Calculated properties

With PBEsol ΔSCF on r2SCAN+rVV10 geometries, we obtain for a Sn atom (in C5H14NOSn; bonded to O, C and N, and to 2 O of the surface) of the adsorbed product of the step O-Sn(iPr)(NMe2)2* + H2O → O-Sn(iPr)(NMe2)(OH)* + HNMe2 (earlier: Sn(iPr)(NMe2)3 binds at O-H and loses NMe2 as HNMe2) on hydroxyl-covered wurtzite-type ZnO(0001) bearing 5.6 bridge-bonded OH groups per square nanometer (coverage 0.92 per nm²) (remark: its lab check passed, but had no case like this; the slab has an unscreened polarization field; the slab's own field lowers the top's lines by roughly 0.2 eV against the substrate's; its calibration, in a metal, may not carry over; the product may have lower forms) a Sn 3d5/2 core-level binding energy (CLBE, from the surface's pre-adsorption vacuum level, aligned to one measured peak) of 489.13 eV. Calculations on a Sn atom (in H2Sn; bonded to 2 H, and to 3 Cu of the surface) of reacted SnH4 (split into H2Sn (on Cu) and 2 × H (on Cu)) on Cu(111) (clean surface) (coverage 1.14 per nm²) with PBEsol ΔSCF on r2SCAN+rVV10 geometries (remark: its lab check passed, but had no case like this; its calibration, in a metal, may not carry over; other products may be lower) yield a BE(Sn 3d5/2) relative to the Fermi edge with single-line experimental calibration of 484.91 eV.